antifluorite magnesium germanide in Fm$\bar{3}$m, cubic, B atom occupying a Ge lattice site (BGe), at the defect's most favorable μ limit by r2SCAN with HSE06 band edges → energy of defect formation with the Fermi level at the gap centre 1.35 eV
indium phosphide, Zn–vacancy complex (ZnIn–VP) by DFT-HSE06 → complex binding energy for ($\mathrm{Zn_{In}}$-$\mathrm{V_{P}}$)$^{••}$ formed from $\mathrm{Zn_{In}}$′ + $\mathrm{V_{P}}^{•••}$ (energy released on pairing) 1.26 eV, complex binding energy for ($\mathrm{Zn_{In}}$-$\mathrm{V_{P}}$)$^{×}$ formed from $\mathrm{Zn_{In}}$′ + $\mathrm{V_{P}}^{•}$ (energy released on pairing) 0.75 eV